First-principles data

[CCSD(T)//PBE0-D3(BJ)] gas-phase reaction ZnH(OSiMe3) → Zn + SiMe3(OH) (remark: not checked against measurements): H_TS − H_reactants at 298 K, single step = 276.8 kJ mol⁻¹
[r2SCAN-D4//PBE0-D3(BJ)] the gas-phase reaction SnH3(nPr) → SnH4 + propene (remark: not checked against measurements): H_TS − H_reactants at 298 K, single step = 307.7 kJ mol⁻¹
[ωB97M-V//PBE0-D3(BJ)] the gas-phase reaction Ni(EtCp)2 + HF → Ni(EtCp)F + EtCpH (remark: not checked against measurements; the saddle lies below the separated products; the barrier from the reactants' complex may be much higher): one-step enthalpic barrier at 298 K, measured from the isolated reactants = 54.0 kJ mol⁻¹, ΔG^‡ at 298 K, 1 bar for one step, referenced to isolated reactants = 96 kJ mol⁻¹, ΔG^‡ at 500 K, 1 bar for one step, referenced to isolated reactants = 126 kJ mol⁻¹, ΔG^‡ at 700 K, 1 bar for one step, referenced to isolated reactants = 157 kJ mol⁻¹
[CCSD(T)//PBE0-D3(BJ)] the gas-phase reaction P(OMe)3 + H2O → P(OH)(OMe)2 + MeOH (remark: not checked against measurements; the barrier from the reactants' complex may be much higher): one-step enthalpic barrier at 298 K, measured from the isolated reactants = 161.6 kJ mol⁻¹
[r2SCAN-D4//PBE0-D3(BJ)] gas-phase reaction SnEt4 → SnHEt3 + C2H4 (remark: not checked against measurements): H_TS − H_reactants at 298 K, single step = 291.0 kJ mol⁻¹
[PBE0-D3(BJ)] gas-phase reaction SbH2(OiPr) → SbH3 + Me2CO (remark: not checked against measurements): H_TS − H_reactants at 298 K, single step = 204.7 kJ mol⁻¹, molar entropy of activation for one step at 298 K and 1 bar = -6 J/(mol K)
[ωB97M-V//ωB97X-D3(BJ)] gas-phase abstraction Ir(MeCp)(chd) + CH3 → Ir(cyclo[CH2CHCHCHCHCH])(MeCp) + CH4, chd: 1,3-cyclohexadiene (remark: this method missed its lab check on activation energies): enthalpy barrier at 298 K with respect to the free reactants on the doublet potential energy surface = 34.9 kJ mol⁻¹
[CCSD(T)//ωB97X-D3(BJ)] ligand redistribution SiHCl3(g) + BCl3(g) → SiCl4(g) + BHCl2(g) (remark: not checked against measurements): Δ‡H at 298 K (singlet PES, referenced to separated reactants) = 122.3 kJ mol⁻¹
[ωB97M-V] gas-phase reaction BH2(NMe2) → BH3 + MeN=CH2 (remark: not checked against measurements; the saddle lies below the separated products): H_TS − H_reactants at 298 K, single step = 231.4 kJ mol⁻¹, single-step Gibbs free energy barrier at 298 K and 1 bar = 228 kJ mol⁻¹, single-step Gibbs free energy barrier at 500 K and 1 bar = 225 kJ mol⁻¹, single-step Gibbs free energy barrier at 700 K and 1 bar = 223 kJ mol⁻¹, molar entropy of activation for one step at 298 K and 1 bar = 12 J/(mol K)
[PBE0-D3(BJ)] gas-phase reaction VOCl3 + H2O → VOCl2(OH) + HCl (remark: not checked against measurements; the barrier from the reactants' complex may be much higher): one-step enthalpic barrier at 298 K, measured from the isolated reactants = 53.0 kJ mol⁻¹, entropy of activation at 298 K and 1 bar (elementary step, from separated reactants) = -141 J/(mol K)
[ωB97M-V//ωB97X-D3(BJ)] gas-phase reaction MoOCl4 + cyclo[OSiH2OSiH2] → MoO(OSiH2OSiH2Cl)Cl3, second reactant: a molecular model of a siloxane ring of two Si; surface modeled: silica (remark: not checked against measurements): Δ‡H at 298 K (singlet PES, referenced to separated reactants) = -28.8 kJ mol⁻¹
[ωB97M-V//ωB97X-D3(BJ)] reaction of WCl6 with N2H4 to form W(NH2NH)Cl5 and HCl in the gas phase (remark: this method missed its lab check on activation energies): Δ‡H at 298 K (singlet PES, referenced to separated reactants) = 44.3 kJ mol⁻¹
[ωB97M-V//PBE0-D3(BJ)] gas-phase reaction HfF4 + H2O → HfF3(OH) + HF (remark: not checked against measurements; the saddle lies below the separated products; the barrier from the reactants' complex may be much higher): one-step enthalpic barrier at 298 K, measured from the isolated reactants = 0.0 kJ mol⁻¹, ΔG^‡ at 298 K, 1 bar for one step, referenced to isolated reactants = 39 kJ mol⁻¹, ΔG^‡ at 500 K, 1 bar for one step, referenced to isolated reactants = 66 kJ mol⁻¹, ΔG^‡ at 700 K, 1 bar for one step, referenced to isolated reactants = 93 kJ mol⁻¹
[r2SCAN-D4//PBE0-D3(BJ)] gas-phase reaction BCl2(O2CH) → BHCl2 + CO2 (remark: not checked against measurements): H_TS − H_reactants at 298 K, single step = 148.3 kJ mol⁻¹
[ωB97M(2)//PBE0-D3(BJ)] gas-phase reaction Rh(MeCp)(chd) → Rh(cyclo[CH2CHCHCHCHCH]) + cyclo[C(CH3)CHCH2CHCH], chd: 1,3-cyclohexadiene (remark: the same calculation in ωB97M-V missed its lab check on main-group barriers; the saddle lies below the separated products): transition-state enthalpy relative to reactants at 298 K, one step = 317.4 kJ mol⁻¹
[ωB97M-V//ωB97X-D3(BJ)] reaction of SiHCl3 with CH3OH to form SiCl3OCH3 and H2 in the gas phase (remark: this method missed its lab check on activation energies): Δ‡H at 298 K (singlet PES, referenced to separated reactants) = 114.3 kJ mol⁻¹